DFT results

With HSE06 ΔSCF on r2SCAN geometries, we obtain for a defect pair of a Cl-on-Se substitution and a Ta-on-W substitution (ClSe–TaW) in 2H-WSe2 (2H polytype, at the measured lattice, charge 0, atom: Ta with 1 Cl at 2.50 Å and 5 Se at 2.54 to 2.56 Å, part of the defect) (remark: such values missed their lab check, which had only other elements; the frozen core may make Ta's shifts 10 to 20% too large) a ΔEB(Ta 4f) relative to Ta_W (q = -1) of 0.69 eV.
With r2SCAN+rVV10, we obtain for the reaction Si-H* + Al2Me6 → Si-Al2Me5* + CH4 (ligand exchange on a hydrogen-ended surface) on Si(100)-(2×1) with a monolayer of hydrogen (one H on every dimerized Si) (1.18 nm² surface cell) a d_Al–Si (newly formed bond, final state) of 2.45 Å.
Calculations on the band of the umbrella of CH3 bonded to C (2 modes per cell) at the reacting site before the step O-AlMe(OiPr)* + H2O → O-Al(OH)(OiPr)* + CH4 (earlier: AlMe2(OiPr) monomer binds at O-H and loses Me as CH4) on amorphous InGaZnO4 surface with 6.9 OH groups per nm² (1.2 nm² supercell) with DFT (PBEsol) (remark: such values missed their lab check in r2SCAN+rVV10; one small patch, and a learned potential made the glass) yield an intensity-weighted ⟨ν̃_harm⟩ of 1334 cm⁻¹.
Calculations on the reaction TiCl4 → TiCl3* + Cl* (dissociative adsorption) on adsorbate-free anatase TiO2(101) (1.16 nm² surface cell) with HSE06-D3(BJ)//r2SCAN+rVV10 (remark: r2SCAN+rVV10 missed its lab check on barriers) yield an E(TS) − E(adsorbed reactants) of 0.33 eV, a ΔE‡ relative to separated reactants of -1.70 eV, a reverse barrier of 0.23 eV and a largest energy rise from any state to any later state along the reaction coordinate of 0.33 eV.